DFT results

compound & symmetry & system & theory & remark & E$_{surf}$ [J/m^2] \\
\hline
VMnRuCo & F-43m & (110) surface, 8.2 Å film & PET-OMat-S (machine-learned potential) & - & 2.22 \\
Sc$_2$InSe(11-20) & No. 194 & 7.3 Å thick film & HSE & doubtful: it includes the strain energy of another functional's geometry & 0.97 \\
BaSrAg$_2$Zn$_2$(11-20) & No. 164 & 9.2 Å thick film & r²SCAN & - & 0.67 \\
La$_2$CuSn$_6$(010) & No. 38 & 8.9 Å thick film & r2SCAN+SOC & - & 0.77 \\
AuInTe2 & I-42m & (001) surface, 20.7 Å film & HSE & - & 0.04 \\
La$_2$TaN$_3$O(100) & No. 71 & 4.0 Å thick film & HISS & doubtful: it includes the strain energy of another functional's geometry & 1.10 \\
Si$_3$CGe$_2$(11-20) & No. 156 & 5.5 Å thick film & GGA-PBEsol & - & 0.80 \\
Ba$_3$RuN$_3$(0001) & No. 176 & 5.5 Å thick film & r2SCAN+SOC & doubtful: it includes the strain energy of another functional's geometry & 0.53 \\
MgCd$_2$Hg$_2$S$_5$(100) & No. 44 & 6.2 Å thick film & HSEsol & doubtful: it includes the strain energy of another functional's geometry & 0.45 \\
Nb$_2$Ru(10-10) & No. 164 & 11.7 Å thick film & PET-OMat-S (machine-learned potential) & - & 2.45 \\
Pd$_3$Se(100) & No. 63 & 3.8 Å thick film & TM & doubtful: it includes the strain energy of another functional's geometry & 1.74 \\
HfZrPd$_4$In$_2$(11-20) & No. 187 & 11.2 Å thick film & r²SCAN & - & 1.53 \\